First-principles data

HSE gives Ga4Al2P3As3 (space group P3m1) a calculated largest energy gap near the Fermi level of 1.681 eV and a calculated gap between the highest occupied and lowest unoccupied levels of 1.681 eV.